Computed values

sodium tin oxide (Na8Sn4O11) (P1) was studied in HSE, where its theoretical bandgap equals 2.17 eV.
Within r²SCAN, indium tantalum nitride (InTaN) (Pmm2) is found to have a theoretical bandgap of 0.00 eV.
Within HSE, Cd2AuSbS4 (P-3m1) is found to have a theoretical bandgap of 1.06 eV.
γ-copper(I) iodide (F-43m) was studied in r2SCAN+rVV10, where its theoretical bandgap equals 1.68 eV. Experiment gives CuI (F-43m) a band gap of 2.95 eV (298 K).
K4Ag4BrF15 (Cm) was studied in HSE, where its theoretical bandgap equals 2.33 eV.
MnGeO4 (I41md) was studied in HSE, where its theoretical bandgap equals 2.51 eV.
monoclinic strontium iron tungstate was studied in r²SCAN, where its theoretical bandgap equals 0.00 eV.
cadmium gold sulfide (Cd2Au2S3) (F222) was studied in r²SCAN, where its theoretical bandgap equals 0.34 eV.
Within r²SCAN, Ba11Ir3O18(O2)2 (C2221) is found to have a theoretical bandgap of 1.01 eV.
Within r2SCAN+U, copper cobalt oxide (CuCoO2) (R-3m) is found to have a theoretical bandgap of 1.70 eV.
FeB4N4 (R-3m) was studied in r²SCAN, where its theoretical bandgap equals 0.00 eV.
InCr2W2O3F9 (R32) was studied in r2SCAN+U, where its theoretical bandgap equals 3.00 eV.
La2MgGeO6 (Fdd2) was studied in r²SCAN, where its theoretical bandgap equals 4.17 eV.
Within r²SCAN, hafnium aluminum silicide (HfAl3Si) (Pbcm) is found to have a theoretical bandgap of 0.00 eV.
Within HSE, ZrSe3 (P21/m) is found to have a theoretical bandgap of 1.04 eV. Experimentally, it has an optical gap of 1.25 eV (ZrSe3 type).
BaAl2O3(TeO3) (P-1) was studied in r²SCAN, where its theoretical bandgap equals 1.56 eV.
Cu5In2Ga3S10 (I-4) was studied in r²SCAN, where its theoretical bandgap equals 0.87 eV.
Sc3HfIrPt3BiSb3 (R3m) was studied in r²SCAN, where its theoretical bandgap equals 0.79 eV.
Within GW (G0W0@r2SCAN), AgPd2S3 (P-3m1) is found to have a theoretical bandgap of 0.36 eV.
Ir2WO6 (P42/mnm) was studied in HSE, where its theoretical bandgap equals 0.74 eV.
Y2In3N5 (P31m) was studied in r²SCAN, where its theoretical bandgap equals 0.00 eV.
Within r2SCAN+rVV10, Ni2Bi (Pmma) is found to have a theoretical bandgap of 0.00 eV.
Within r²SCAN, Li2Ru2Ge2B (Cmcm) is found to have a theoretical bandgap of 0.00 eV.
Within DD-r2SCANH with spin-orbit coupling, La4SbO4I (C2/m) is found to have a theoretical bandgap of 1.18 eV.